Simulation summary

crystal & space group & theory & remark & mixing energy relative to CoPSe and CoPTe in the Pbca structure [meV/atom] \\
\hline
triclinic ordered CoPTe0.625Se0.375 & #1 & WC & doubtful: it includes the strain energy of another functional's geometry & 18.43 \\